First-principles data

Ru<sub>7</sub>Ta in P-6m2, no. 187; DFT-r2SCAN; energy of formation -0.10 eV per atom
ZnCa<sub>2</sub>SiTe in P6<sub>3</sub>/mmc, no. 194; DFT-HSE06; calculated least direct gap 1.49 eV; density 3.92 g/cm³; energy above competing phases 26 meV/atom
CaMg5Ta2O2N6 in Imm2; DFT-r2SCAN; hydrostatic piezoelectric coefficient 10.4 pC/N; largest piezoelectric shear coefficient 162.4 pC/N; largest coupling of a shear thickness vibration 61.6 %
Lu3Al5O12 in Ia-3d; DFT-r2SCAN; net moment 0.00 μB per atom
Y3GaN in Pm-3m, (100) surface; DFT-r2SCAN; surface energy 1.14 J/m²
MoCu<sub>2</sub>O<sub>4</sub> in I-4, no. 82; r2SCAN+U; energy of formation -1.25 eV per atom
BiNa<sub>2</sub>SbSe<sub>4</sub>(1 3 -3) surface in Cm, no. 8; DFT-r2SCAN; surface energy 0.28 J/m²
Sn<sub>2</sub>Ag<sub>3</sub>Ge<sub>3</sub>P<sub>6</sub> in I-43m, no. 217; DFT-r2SCAN; energy of formation -0.07 eV per atom
BaPrAuS3 in Cmcm; r2SCAN+rVV10 with independent particles and HSE06's gap, at long wavelengths; long-wave birefringence by independent particles 0.070; long-wave refractive index by independent particles 2.56
SrGe<sub>2</sub>O<sub>5</sub> in P-1, no. 2; PBE0; calculated least direct gap 5.13 eV; density 5.41 g/cm³; energy above competing phases 24 meV/atom
ternary skutterudite Ge3Ir2Se3 in R-3; DFT-HSE06; calculated band gap 1.40 eV
LuBeCrO4 in Pnma; DFT-r2SCAN; density 6.64 g/cm³; energy above competing phases 114 meV/atom; cohesive energy 6.29 eV/atom
YCoC in P4/mmm; DFT-r2SCAN; bulk modulus 135 GPa
TcTi<sub>3</sub>Zr<sub>5</sub> in R3, no. 146, spin-orbit: if heavy; DFT-r2SCAN; logarithmic mean energy of the phonons that couple in r2SCAN, with any correction for spin-orbit coupling 10.7 meV; London penetration depth without defects in r2SCAN, with any correction for spin-orbit coupling 120 nm; coherence length without defects 15 nm; spread of the superconducting gap over the Fermi surface in r2SCAN, with any correction for spin-orbit coupling 14 %; product of λ and the phonons' mean square energy in r2SCAN, with any correction for spin-orbit coupling 218 meV²
Mg<sub>2</sub>Zn<sub>5</sub>Al<sub>2</sub>Br<sub>4</sub>Cl<sub>2</sub>O<sub>14</sub>H<sub>14</sub>F<sub>4</sub> in P-1, no. 2; r2SCAN+rVV10; volume 12.4 Å³ per atom
V<sub>3</sub>Tl<sub>2</sub>O<sub>7</sub> in Cm, no. 8; r2SCAN+U (remark: the magnetic order is undecided); largest atomic moment 0.70 μB; magnetisation 0.00 T